GaN, gallium-site magnesium adjacent to gallium-site zinc (MgGa–ZnGa), charge 0, spin 1, about Cs symmetry, nucleus: Ga with 4 N at 1.94 to 1.95 Å, 4.91 Å from the atom with the most spin, mean of 2 alike | HSE (remark: probably depends on the cell's size; the isotropic part lacks core polarization) | isotropic hyperfine parameter a(⁶⁹Ga) -22.3 MHz | dipolar hyperfine coupling T(⁶⁹Ga) (A∥ = A$_{iso}$ + 2T) 1.05 MHz
HfZrO4 (Pc), Si on Hf's site next to a vacancy of O, on the O site with 2 Hf + 1 Zr neighbours at a mean 2.11 Å, net spin 1 μB at charge +1 and 0 μB at charge 0, in a metastable form at charge +1 | r2SCAN + one-dimensional multiphonon theory with HSE06 coupling (remark: it has rearranged away from the named sites; one charge is never the lowest (negative U); the host also self-traps holes; such values missed their lab check badly, and real capture can be far faster) | direct multiphonon hole capture cross-section at room temperature, charge state 0 6.2e-17 cm²
pristine TiN(100), Br atom (in Br3Si; bonded to Si, and to Ti of the surface; one of 2 alike) of reacted SiBr4 (split into Br3Si (on Ti) and Br (on Ti)), 0.86 nm⁻² coverage | r2SCAN on r2SCAN+rVV10 geometries (remark: other products may be lower) | net Bader charge of the bromine atom in the ground state -0.65 e | final-state Bader charge of Br, including the core-hole charge -0.02 e | change in adsorbate Bader electron population from the ground state to the core-hole state (overestimates electron transfer) 0.50
the reactant complex of the gas-phase insertion MoBr4 + SiCl2 → Mo(SiBrCl2)Br3, triplet | ωB97X-D3(BJ) | r_Mo–Br (bond cleaved in the reaction) 2.46 Å | Mayer bond order (MBO) of the Mo–Br bond cleaved during the reaction 0.85 | Mo-Si bond distance (bond that forms during the reaction) 3.46 Å | MBO(Mo–Si) for the bond formed during the reaction 0.03 | Si-Br bond distance (bond that forms during the reaction) 2.62 Å | MBO(Si–Br) for the bond formed during the reaction 0.49
all-amorphous Al$_2$O$_3$-on-In$_3$GaZn$_2$O$_8$ stack, In atom (bonded to 4 O at 2.06 to 2.22 Å and 1 N at 2.16 Å; bonded to the added N; 6.4 Å into the amorphous In3GaZn2O8 from the interface) at an O vacancy with added N (charge -1; 6.8 Å into the amorphous In3GaZn2O8 from the interface) in a stack | HSE (remark: one small model of the interface; includes a wider rearrangement of the stack) | IAO atomic charge of indium in the electronic ground state 1.12 e
monoclinic HfO2 (P21/c), C on O's site next to Lu on Hf's site, charge 0, spin 1/2, on the O site with 3 Hf at a mean 2.08 Å, about C1 symmetry, nucleus: Hf with 7 O at 2.05 to 2.22 Å, 3.07 Å from the atom with the most spin | DD-PBE0 on HSE06 geometries (remark: the isotropic part lacks core polarization) | Hf-177 isotropic HFCC 11.0 MHz | ¹⁷⁷Hf dipolar HFC A$_{dip}$ (A∥ = A$_{iso}$ + 2A_dip) 0.86 MHz
reaction MoO2(acac)2* → MoO2(CH3C(O)CC(CH3)O)(acac)* + H* on Mo(110) precovered with 9.1 CO per nm², 1.75 nm² cell, acac: acetylacetonate | harmonic transition-state theory on rev-vdW-DF2 (remark: this method missed its lab check on clean surfaces' barriers; may be too fast, as any rise to the separated fragments isn't counted) | log10 k$_f$(200 °C) in s⁻¹ 7.0 | log10 k$_f$(300 °C) in s⁻¹ 8.0 | log10 k$_f$(400 °C) in s⁻¹ 8.7 | log10 of the reactive sticking coefficient at 300 °C, neglecting site blocking by the layer 0.0
the reaction NiCl2* → NiCl* + Cl* on Al/Ni-terminated NiAl(110) precovered with 7.5 CH3 per nm², 0.94 nm² cell | r2SCAN+rVV10//rev-vdW-DF2 (remark: the same calculation in rev-vdW-DF2 missed its lab check on clean surfaces' barriers; the layer rearranges into a lower form than its reference; an adsorbed state may be short-lived; the layer has a lower arrangement that the search missed; the saddle has no imaginary mode on a rigid slab; the layer rearranges into a higher form than its reference, and a lower one may exist; the barrier may be too low, as DFT didn't follow the whole path) | reverse barrier referenced to the products adsorbed separately 1.67 eV
amorphous indium gallium oxide with an atomic In:Ga ratio of 1:1, O atom (bonded to 2 In and 1 Ga at 1.86 to 2.11 Å), pristine, quenched model 6 | HSE06 on r2SCAN geometries (remark: such values missed their lab check; a learned potential made the glass) | NQCC C_Q for ¹⁷O 4.70 MHz
low-density amorphous InGaZnO$_4$ (4.75 g/cm³), Zn atom (bonded to 4 O; 3.65 Å from the defect) at an O vacancy (charge +2; the missing O was bonded to 3 In and 1 Ga; nearest metals In at 2.0 Å, In at 2.2 Å, Ga at 2.4 Å, In at 2.8 Å and Zn at 3.6 Å) | LAK on r2SCAN geometries (remark: such values missed their lab check; a learned potential made the glass; includes a lasting rearrangement of the glass) | C_Q (e²qQ/h) of ⁶⁷Zn 28.7 MHz
vacant Al site close to the coherent, pseudomorphic Al$_{0.25}$Ga$_{0.75}$N/GaN(0001) interface, 3.5 Å deep in Al$_{0.25}$Ga$_{0.75}$N, from interface 2 (N-polar (000-1) GaN against Al$_{0.25}$Ga$_{0.75}$N), 4-fold N coordinated | HISS (remark: one site in one model; the defect moves or rebonds away from this site; a broken-symmetry spin state; the same calculation in HSE06 missed its lab check) | U_eff (q = +2) -1.16 eV | U_eff (q = +1) 1.07 eV
Si (Fd-3m), Zn on Si's site at the 90° Shockley partial, Burgers vector 1/6⟨112⟩, line along ⟨110⟩, glide plane (111), core structure: glide set, with the double-period reconstruction, one defect per 15.4 Å of line | r²SCAN | nearest-neighbour distance of Zn in the bulk, charge state -1 2.34 Å | q_Löwdin(Zn), bulk, defect charge -1 1.25 e | Hirshfeld-projected atomic moment of zinc in the bulk for defect charge -1 0.12 μ_B
amorphous indium zinc oxide with an atomic In:Zn ratio of 1:5, O atom (neighbours Zn at 1.94 Å (which has 4 O), Zn at 1.95 Å (4 O), Zn at 2.02 Å (4 O), In at 2.23 Å (6 O); 3.99 Å from the defect) at an O vacancy (charge 0; the missing O was bonded to 2 In and 2 Zn; nearest metals In at 1.2 Å, Zn at 2.0 Å, In at 2.5 Å, Zn at 2.7 Å and Zn at 3.6 Å) | HSE06 ΔSCF on r2SCAN geometries (remark: not checked against measurements; a learned potential made the glass) | O 1s chemical shift in binding energy, referenced to the average of all O sites in the defect-free film -0.21 eV
GaAl3P4 (P-43m), Pd on Ga's site, an ordered alloy | r2SCAN with HSE06 band edges (remark: less sure for a partly filled d or f shell) | (+/0) thermodynamic transition level above the valence band edge 0.50 eV | (+/0) thermodynamic transition level below the conduction band edge 1.81 eV | (0/-) thermodynamic transition level above the valence band edge 1.15 eV | (0/-) thermodynamic transition level below the conduction band edge 1.16 eV | (-/2-) thermodynamic transition level above the valence band edge 1.92 eV | (-/2-) thermodynamic transition level below the conduction band edge 0.39 eV
IrO$_2$ (P4$_2$/mnm, No. 136), Ca solute, element-rich limits at μ$_i$ = μ$_i$(pure element) or where a vacancy formation energy reaches zero, other compounds neglected | r²SCAN (remark: this method missed its lab check; this route is in doubt) | activation energy for Ir-vacancy-mediated diffusion at equilibrium under Ir-rich conditions, referenced to the most stable site 8.52 eV | equilibrium E$_a$ for Ir-vacancy-assisted diffusion from the ground-state site, O-rich 5.66 eV
amorphous indium zinc oxide with an atomic In:Zn ratio of 5:1, 12 Zn atoms, pristine, quenched model 6 | r²SCAN (remark: not checked against measurements; a learned potential made the glass) | std dev of initial-state ΔBE(Zn 1s) over atomic sites 0.23 eV | lowest Zn 1s core-electron binding energy (CEBE) shift from the site average in the initial-state picture -0.43 eV | maximum initial-state Zn 1s CLS (site BE minus the atoms' mean BE) 0.30 eV
gaseous Ge(Me-amd)2⁻, doublet, rearranged, anion of: bis(N,N'-dimethylacetamidinato)germanium | ωB97X-D3(BJ) (remark: the ion is at best metastable) | Hirshfeld atomic charge of Ge 0.15 e | spin population (Hirshfeld) of the germanium atom 0.05
cubic Y$_2$O$_3$ (Ia-3, No. 206), yttrium-site zirconium adjacent to yttrium-site zirconium (ZrY–ZrY), -1 charge state, spin-1/2, at Y sites with 6 and 6 O neighbors at average distances of 2.28 and 2.28 Å respectively, near-C1 symmetry | HSE | summed spin population Σρ(O) 0.35 electrons | summed spin population Σρ(Y) 0.19 electrons | summed spin population Σρ(Zr) 0.46 electrons
reaction Rh(CH2CHCHCH2)(Cp)* + H* → Rh(CH2CHCHCH2)* + CpH* on Rh(111) precovered with 12.7 H per nm², supercell area of 1.57 nm² | rev-vdW-DF2 (remark: the barrier may be too low, as DFT didn't follow the whole path) | r(Rh···C) of the scissile bond in the transition structure 2.40 Å | C-H separation at the saddle point for the nascent bond 1.60 Å | abs(ν$_{imag}$) at the TS, rigid slab 567 1/cm | net adsorbate charge at the transition state from Bader analysis 0.18 e | ZPE difference between transition state and initial state -0.02 eV
A-La$_2$O$_3$, oxygen self-interstitial adjacent to the oxygen self-interstitial (O$_{\mathrm{i}}$–O$_{\mathrm{i}}$), charge -1, spin 1/2, about C1 symmetry, nucleus: O with 1 O at 1.44 Å and 4 La at 2.47 to 3.11 Å, part of the defect, 5.64 Å from the atom with the most spin | r2SCAN on HSE06 geometries (remark: this charge is never the stable one) | electric quadrupole interaction constant eQV_zz/h of O-17 -17.7 MHz | integrated spin magnetization in the atom's Voronoi volume 0.000 electrons
regular Si-Si bond with added 2 F near the interface of SiO2 on relaxed Si0.5Ge0.5(001), at a depth of 0.7 Å in the Si$_{0.5}$Ge$_{0.5}$ from interface 2 | HSE (remark: one site in one model; not checked against measurements) | passivation reaction energy relative to F$_2$ molecules, with the Fermi level at Si$_{0.5}$Ge$_{0.5}$ midgap (negative if exothermic) -7.52 eV | passivation reaction energy (negative if exothermic) from 2 HF, releasing H2 (Fermi level at mid-gap of Si0.5Ge0.5) -1.71 eV
solid Ti(C11H19N2)3(C2H2N3) (C11H19N2 has SMILES CC(C)(C)c1cc(C(C)(C)C)[n-]n1, C2H2N3 has SMILES c1nc[n-]n1), molecular solid, P21/c, 4 f.u. per primitive cell | r2SCAN+rVV10//rev-vdW-DF2 (remark: the same calculation in rev-vdW-DF2 missed its lab check on differences between like compounds) | energy of sublimation in the static-lattice approximation 186.3 kJ mol⁻¹ | molar enthalpy of sublimation at T = 298 K, taken as the electronic sublimation energy minus 2RT 181.4 kJ mol⁻¹
BH/Ir(100), supercell area of 1.19 nm² | rev-vdW-DF2 | adsorbate formation energy averaged over the layer, 14.3 nm⁻², with chemical potentials set by BH$_3$(g) and H$_2$(g) -2.25 eV | adsorbate formation energy averaged over the layer, 15.9 nm⁻², with chemical potentials set by BH$_3$(g) and H$_2$(g) -2.15 eV | adsorbate formation energy averaged over the layer, 21.0 nm⁻², with chemical potentials set by BH$_3$(g) and H$_2$(g) -1.78 eV
gas-phase dissociation MnCp(C2Me2)(CO) → Mn(C2Me2)(CO) + Cp, C2Me2: 2-butyne | PBE0-D3(BJ)//ωB97X-D3(BJ) (remark: not checked against measurements; a ground state's spin is unsure) | energy required to break the bond at T = 0 K 3.16 eV
a-InGaZnO (In:Ga:Zn = 5:1:6), O atom (bonded to 2 In and 2 Zn; 2.70 Å from the defect) at interstitial H (charge -1; as H on metal; nearest metals Zn at 1.7 Å, Zn at 1.9 Å, In at 2.3 Å, Zn at 2.5 Å and Zn at 3.1 Å) | LAK on r2SCAN geometries (remark: such values missed their lab check; a learned potential made the glass; usually not the lowest form at this charge; includes a lasting rearrangement of the glass) | NQCC C_Q for ¹⁷O 5.07 MHz
unmodified niobium (110), ordered monolayer of the thiol C18H38S (R-SH → RS* + ½ H2, R = octadecyl), 2-molecule cell, 5.21 molecules/nm² | rev-vdW-DF2 | gauche defect count of the molecular tails 0 per cell | number of adsorbate–surface bonds averaged over the molecules 4 per molecule | average S(molecule)–Nb(surface) bond distance 2.66 Å
reaction SiH3CH3* → CH3* + SiH3* on Si-terminated IrSi(011) (axes b < a < c) precovered with 2.5 CH2CHCH2 per nm², supercell area of 1.57 nm² | optB88-vdW//rev-vdW-DF2 (remark: not checked against measurements; the layer rearranges into a higher form than its reference, and a lower one may exist) | energy of reaction with all species adsorbed separately -1.28 eV
O vacancy with added S near the Si$_4$O$_5$N$_2$/Si(001) interface, 0.3 Å from interface 1 on the amorphous Si$_4$O$_5$N$_2$ side | r²SCAN (remark: one site in one model; not checked against measurements) | binding energy of S relative to a free S atom (positive if bound), charge state 0 before and after binding 3.94 eV | binding energy E$_b$ with respect to a free S atom (E$_F$ at the Si VBM, E$_b$ > 0 if bound) 3.94 eV | binding energy relative to an isolated S atom with the Fermi level at Si midgap (positive = bound) 3.94 eV | binding energy relative to an isolated S atom with the Fermi level at the Si conduction band minimum (positive = bound) 3.94 eV
zincblende Si$_{0.5}$Ge$_{0.5}$, silicon-site manganese (MnSi), an ordered alloy, charge -2, spin 5/2, about Td symmetry, nucleus: Si with 4 Ge at 2.39 to 2.40 Å, 7.88 Å from the atom with the most spin, mean of 12 alike | DD-PBE0 on HSE06 geometries (remark: the isotropic part lacks core polarization) | ²⁹Si Fermi contact term -0.86 MHz | axial component b of the ²⁹Si hyperfine tensor (A∥ = a + 2b) -0.15 MHz
C (Fd-3m), Li on C's site, charge 0, spin 3/2, about C3v symmetry, nucleus: C with 4 C at 1.53 to 1.55 Å, 4.52 Å from the atom with the most spin, mean of 6 alike | DD-PBE0 on HSE06 geometries | carbon-13 contact hyperfine coupling 8.59 MHz | dipolar ¹³C hyperfine coupling constant T (A∥ = a$_{iso}$ + 2T) 1.73 MHz | integrated spin magnetization in the atom's Voronoi volume 0.036 electrons
an extra Hf atom in amorphous Si3N4, charge 0, mean over cells' lowest sites | PBEsol on r2SCAN geometries (remark: not checked against measurements; a learned potential made the glass; the guest binds to a flaw of the glass in some cells; this method may prefer other sites) | incorporation energy with respect to bulk Hf -0.58 eV | solution energy relative to a free hafnium atom -7.64 eV
gas-phase dissociation W(vtms)(CO)4⁻ (rearranged) → W(CO)4⁻ + SiMe3(vinyl), vtms: vinyltrimethylsilane | ωB97M-V//ωB97X-D3(BJ) (remark: not checked against measurements) | 0 K dissociation energy 1.76 eV